Computed values

crystal  space group  theory  result
Mo19FeSi40  C222  r2SCAN meta-GGA  volume 13.3 Å³/atom
MgRuS2  P-3m1  a fit to the RPA's screening (on r2SCAN's bands)  inverse range of the screening 1.36 Å⁻¹
(001)-oriented Cs2Pd9Pt4Rh2Te30 surface  Cm  r2SCAN meta-GGA  adsorption energy of OH by r2SCAN 0.54 eV; adsorption energy of OOH by r2SCAN 3.53 eV; adsorption energy of OH less that of OOH by r2SCAN -2.98 eV
Li2Cu2Mg2PH4Cl9  P1  r2SCAN meta-GGA  volume 18.7 Å³/atom